Task: estimate the PBE+U result for TlNb2VO8 in C2/c.
Answer: net spin moment 0.00 μB/atom

Task: estimate the GGA-PBEsol result for TiGeO4 in R-3m (on the lattice of TiTaO4).
Answer: average nearest-neighbour interatomic distance 2.054 Å and average of the 8 shortest interatomic distances from the Ge site 2.109 Å